DFT results

Q: What does r2SCAN give for silver indium antimonide (AgInSb) (#46)?
A: The V/N is 24 Å³/atom.

Task: estimate the r2SCAN result for intermetallic NbCd2Ag (#123).
Answer: V/N 19 Å³/atom

Task: estimate the r2SCAN result for intermetallic IrIn6 (#123) (+3% biaxial strain parallel to (110)).
Answer: V/N 25 Å³/atom

Q: What does MACE-MPA-0 (machine-learned potential) give for vanadium chromium niobium carbide (VCrNbC3) (#5)?
A: The V/N is 10 Å³/atom.